1. ReMn2H6 (Fm-3m): r2SCAN+rVV10 density 7.22 g/cm³, cohesive energy 3.21 eV/atom, states at Fermi level 0.152 per eV per atom
2. Cs3Mn2F9 (C2): r2SCAN+U+rVV10 density 4.44 g/cm³, energy above competing phases 51 meV/atom
3. BaTaNbO6 (P-31m): PBE density 5.86 g/cm³, energy above competing phases -4 meV/atom, cohesive energy 6.91 eV/atom
4. Rb3SbAs6 (R3): r2SCAN density 3.35 g/cm³, energy above competing phases 48 meV/atom, cohesive energy 2.61 eV/atom
5. Ta2CN (P4/mmm): r2SCAN density 14.83 g/cm³, cohesive energy 7.92 eV/atom, states at Fermi level 0.363 per eV per atom
6. Cs2TaCl6 (Fm-3m): r2SCAN+rVV10 density 4.11 g/cm³, energy above competing phases -35 meV/atom, cohesive energy 4.02 eV/atom
7. Cs6AuSbTe (Imm2): r2SCAN+rVV10 density 4.09 g/cm³, energy above competing phases 62 meV/atom, cohesive energy 2.22 eV/atom
8. CeIrAl4Si2 (P4/mmm): PBE density 5.72 g/cm³, energy above competing phases -42 meV/atom, cohesive energy 4.95 eV/atom, states at Fermi level 0.71 per eV per atom
9. Rb2Ni5Se5 (Immm): r2SCAN density 5.35 g/cm³, energy above competing phases 55 meV/atom, cohesive energy 3.69 eV/atom, states at Fermi level 0.66 per eV per atom
10. Cs2CuO3 (C2/m): r2SCAN density 4.37 g/cm³, energy above competing phases 254 meV/atom, cohesive energy 3.19 eV/atom
11. VI2 (Pbcn): r2SCAN density 5.34 g/cm³, energy above competing phases 99 meV/atom, cohesive energy 3.16 eV/atom [expt.: VI2 (P-3m1): cohesive energy 3.4 eV per atom (heats of formation); VI2 (β): density 5.25 g/cm³]
12. BaAcScHfO6 (P-1): r2SCAN density 7.99 g/cm³, energy above competing phases 12 meV/atom, cohesive energy 7.03 eV/atom